Simulation summary

| formula | case | method | remark | result |
|---|---|---|---|---|
| shorted FeCAP made of (001)-oriented Pca21 ZrO2 and Au(111) electrodes | thickness 8 cation planes, fcc-Au strained in plane to the ferroelectric, atomically sharp interfaces, monodomain, polarization with respect to the cubic fluorite phase | HSE06 band edges on the r2SCAN+rVV10 line-up | this method missed its lab check; an electrode reconstructed | electron barrier (interface that the polarization points away from) 3.06 eV; electron barrier (interface that the polarization points toward) 3.26 eV; hole barrier (interface that the polarization points away from) 2.55 eV; hole barrier (interface that the polarization points toward) 2.35 eV |
| short-circuited TaC(111)/Hf0.5Zr0.5O2(001)/TaC(111) capacitor with a polar Pca2_1 film and C-terminated electrodes | 8 cation planes thick, ordered alloy, rock-salt TaC strained to fit the film, single domain, polarization counted from cubic fluorite | r2SCAN+rVV10 | the same calculation in HSE06 missed its lab check; an electrode reconstructed; an interface reacted | electron barrier (interface that the polarization points toward) 2.63 eV; hole barrier (interface that the polarization points toward) 2.04 eV |
| short-circuited TiN(111)/Hf0.5Zr0.5O2(001)/TiN(111) capacitor with a polar Pca2_1 film and Ti-terminated electrodes | 8 cation planes thick, ordered alloy, rock-salt TiN strained to fit the film, single domain, polarization counted from cubic fluorite, with Sn in place of all the outermost cations at its top interface, polarized toward the top interface | HSE06 band edges on the r2SCAN+rVV10 line-up | this method missed its lab check; an interface reacted | electron barrier (interface that the polarization points away from) 1.45 eV; electron barrier (interface that the polarization points toward) 2.19 eV; hole barrier (interface that the polarization points away from) 4.36 eV; hole barrier (interface that the polarization points toward) 3.62 eV |
| short-circuited Rh(111)/Hf0.5Zr0.5O2(111)/Rh(111) capacitor with the film in the ferroelectric Pca2_1 phase | 6 cation planes thick, ordered alloy, fcc Rh strained to fit the film, abrupt single-domain model, polarization counted from cubic fluorite, with 1 O added for each outermost cation at its top interface, polarized toward the top interface | PBEsol on r2SCAN+rVV10 geometries | the same calculation in HSE06 missed its lab check | electron barrier (interface that the polarization points away from) 1.89 eV; electron barrier (interface that the polarization points toward) 2.57 eV; hole barrier (interface that the polarization points away from) 2.14 eV; hole barrier (interface that the polarization points toward) 1.47 eV |
| Au(001)/P4mm-PbTiO3(001)/Au(001) junction in short circuit | 17 cation monolayers, TiO2 terminal planes, fcc Au metal strained in-plane to the ferroelectric, atomically sharp single-domain model | PBEsol with a finer k-mesh on r2SCAN+rVV10 geometries | the same calculation in HSE06 missed its lab check; the electrode is strained by up to 5.7%; sensitive to the k-mesh; a band edge is near the Fermi level in r2SCAN+rVV10, so carriers may spill into the film | electron barrier (interface that the polarization points away from) 1.09 eV; electron barrier (interface that the polarization points toward) 0.16 eV; hole barrier (interface that the polarization points away from) 0.56 eV; hole barrier (interface that the polarization points toward) 1.49 eV |
| Fe(001)/P4mm-BaTiO3(001)/Fe(001) junction in short circuit | 16 cation planes thick, ending in TiO2 below and BaO above, bcc Fe strained to fit the film, abrupt single-domain model, polarized away from the top interface, reached by spontaneous reversal from the opposite polarity | RPBE on r2SCAN+rVV10 geometries | the same calculation in HSE06 missed its lab check; carriers spilled into the film in r2SCAN+rVV10, so barriers and fields reflect a pinned band edge, not the interface | electron barrier (interface that the polarization points away from) -0.11 eV; electron barrier (interface that the polarization points toward) -0.16 eV; hole barrier (interface that the polarization points away from) 2.02 eV; hole barrier (interface that the polarization points toward) 2.07 eV |
| short-circuited Ir(111)/Hf0.5Zr0.5O2(111)/Ir(111) capacitor with the film in the ferroelectric Pca2_1 phase | 6 cation planes thick, ordered alloy, fcc Ir strained to fit the film, abrupt single-domain model, polarization counted from cubic fluorite, with 1/2 F added for each outermost cation at its top interface, polarized toward the top interface | LDA on r2SCAN+rVV10 geometries | the same calculation in HSE06 missed its lab check | electron barrier (interface that the polarization points away from) 1.84 eV; electron barrier (interface that the polarization points toward) 2.08 eV; hole barrier (interface that the polarization points away from) 2.18 eV; hole barrier (interface that the polarization points toward) 1.95 eV |
| shorted MIM structure with iridium-terminated IrAl(001) plates and a (001)-oriented P4mm PbZr0.5Ti0.5O3 insulator | 16 cation planes thick, ending in (Zr,Ti)O2 below and PbO above, ordered alloy, CsCl-type IrAl strained to fit the film, abrupt single-domain model, polarized toward the top interface | RPBE on r2SCAN+rVV10 geometries | the same calculation in HSE06 missed its lab check; the electrode is strained by up to 5.7%; sensitive to the k-mesh | electron barrier (interface that the polarization points away from) 1.08 eV; electron barrier (interface that the polarization points toward) 1.00 eV; hole barrier (interface that the polarization points away from) 1.41 eV; hole barrier (interface that the polarization points toward) 1.49 eV |